a-InGaZnO4 (cooling rate 3 K/ps), O atom (bonded to 1 In and 2 Ga at 1.84 to 2.15 Å), quenched, defect-free, sample ID 5
functional: LAK on r2SCAN geometries
remark: such values missed their lab check; a learned potential made the glass
oxygen-17 quadrupolar coupling C_Q: 1.80 MHz